PBEsol+DMFT predicts that AlIrTiCa (F-43m, no. 216) has a maximum long-time d-shell magnetic moment in the paramagnetic phase of 0.042 μ_B and a maximum equal-time d-shell moment of 1.660 μ_B.
DFT (r2SCAN) predicts that InPt2Ca2 (C2/c, no. 15) (biaxial ε∥ = +1.5%, (100) plane) has a DOS within ~0.2 eV of EF of 0.327 states/eV per atom, an E_strained − E_unstrained of 3.491 meV atom⁻¹ and an average in-plane stress (σxx + σyy)/2 (tensile > 0) of 1.619 GPa.
hybrid DFT (HSE06) predicts that CuBSi4N4 (P-43m, no. 215) has a computed band-gap energy of 0.90 eV.
GLLB-SC gives Ag2BaSiO3Se (Cmm2, no. 35) (ε_biax = +2% in the (100) plane, all other strains zero) a computed band-gap energy of 0.80 eV.
DFT-PBEsol gives Zn6AgBa (P4/mmm, no. 123) an a-axis length of 4.483 Å.
r²SCAN+D3(BJ) gives AgCuC8As6 (Cm, no. 8) an avg. 1NN shell distance (As site) of 1.900 Å.
WC predicts that ZrSiSe4 (I41/amd, no. 141) (remark: doubtful) has an electron effective mass of 0.25 m₀.
hybrid DFT (HSE06) gives MgPb2S3 (Amm2, no. 38) a computed min. direct gap of 1.474 eV.
LAK gives Y3PtLi2 (P-3m1) (on the lattice of Y3PtZn2) a DOS within ~0.2 eV of EF of 0.558 states/eV per atom.
mBEEF gives CdI3 (C2, no. 5) (remark: doubtful) an electron effective mass of 1.59 m₀.
HSE06+D3(BJ) gives W2SSeTe2 (P3m1, no. 156) a computed band-gap energy of 0.91 eV.
DFT-PBEsol predicts that La3CuZrS7 (P63) has a hole effective mass (harmonic mean over directions) of 1.160 m₀.
DFT-PBEsol gives TiW3C2Ge2 (P3m1, no. 156) (with the lattice vectors of Nb3TiC2Ge2) an elastic stiffness coefficient c33 of 244.1 GPa, an elastic stiffness coefficient c44 of 85.39 GPa, a Poisson's ratio νH in the Hill approximation of 0.303, a vL (polycrystal) of 4.814 km/s, a shear sound speed (polycrystalline) of 2.558 km/s and an elastic Debye temperature θD of 354.9 K.
hybrid DFT (HSE06) predicts that LaZnSrBaTe4 (P2/m, no. 10) has an average volume per atom of 35.3 Å³ per atom.
MS2 predicts that MgIrAgIn (F-43m) has a computed band-gap energy of 0.00 eV.
MACE-MPA-0 (machine-learned potential) gives YSbO4 (I41/amd, no. 141) an average volume per atom of 15.2 Å³ per atom.
SevenNet-0 (machine-learned potential) gives Ni4Pd5 (Immm, no. 71) (+2% [100] uniaxial strain, lateral dimensions fixed) an E_strained − E_unstrained of 4.473 meV atom⁻¹ and a uniaxial stress σ (positive in tension) of 5.119 GPa.
DFT (r2SCAN) gives La2OsRhSi4 (Amm2) an average volume per atom of 19.1 Å³ per atom.
DFT (r2SCAN) gives In2YRbCl6 (R3, no. 146) (remark: doubtful: it relaxed to a cell whose proportions differ from the given one's by over 8%) an average volume per atom of 33.8 Å³ per atom.
DFT (r2SCAN) gives BiGaIn6 (P4/mmm, no. 123) (biaxial ε∥ = -3%, (100) plane) a unit cell dimension c of 8.662 Å, a calculated density of 7.584 g/cm^3, a ⟨dNN⟩ of 3.156 Å, a smallest first-neighbour distance of gallium of 3.079 Å, a longest Ga–X distance (X = first-shell neighbor) of 3.506 Å and an ε⊥ (normal to the (100) plane) of 7.099 %.
r²SCAN+rVV10 predicts that PdRuAs (F-43m, no. 216) has an average volume per atom of 15.7 Å³ per atom.
DFT (r2SCAN) gives Mn3Pt4Ni (Cmmm) (+3.6% uniaxial strain along [100], other dimensions held) a DOS within ~0.4 eV of EF of 0.568 states/eV per atom and a largest atomic spin magnetic moment of 3.968 μ_B.
DFT-PBEsol predicts that CuCo3Cr2 (P4/mmm, no. 123) has an enthalpy of formation of 0.08 eV atom⁻¹.
DFT (r2SCAN) predicts that Mo2InCsO8 (P-3m1, no. 164) (under uniaxial strain of -1.2% in the [11-20] direction) has an E_strained − E_unstrained of 0.595 meV atom⁻¹ and a uniaxial stress σ (positive in tension) of -0.704 GPa.
BLYP gives Pd3RuGe2Si2 (P4mm, no. 99) (biaxial ε∥ = +1.5%, (001) plane) a DOS within ~0.2 eV of EF of 0.231 states/eV per atom, a spin polarization P close to the Fermi level of 21.10 % and a largest atomic spin magnetic moment of 0.497 μ_B.
DFT-PBEsol gives Cu2EuBaSe2F2 (P4mm, no. 99) (biaxial ε∥ = +1%, (001) plane) an a-axis length of 4.104 Å, a unit cell dimension c of 8.728 Å, a calculated density of 6.915 g/cm^3, a ⟨dNN⟩ of 2.500 Å, a smallest first-neighbour distance of fluorine of 2.474 Å and a longest F–X distance (X = first-shell neighbor) of 2.902 Å.
DFT (LDA) gives Ir4RuMn (P2/m, no. 10) a net magnetic moment μ of 0.20 μB per atom.
DFT (LDA) gives 3R-silver gallate a computed band-gap energy of 0.81 eV. In experiments on it, the band gap is 2.38 eV (α, delafossite).
optB88-vdW predicts that ordered SnS0.5Se1.5 (Cm, no. 8) (Cm configuration, 46% heteroatomic pairs) has a computed band-gap energy of 1.45 eV.
DFT-PBEsol predicts that Bi2Sr2S7 (Imma, no. 74) (pressure: 8 GPa) (remark: doubtful) has a DOS within ~0.4 eV of EF of 0.261 states/eV per atom.
r²SCAN+D4 gives C14H18Br2I2N2 (P-1, no. 2) an enthalpy of formation of -0.17 eV atom⁻¹.
G0W0+BSE gives Cs2SnCl3Br (I4mm) a 589 nm refractive index with excitonic contributions included of 1.997.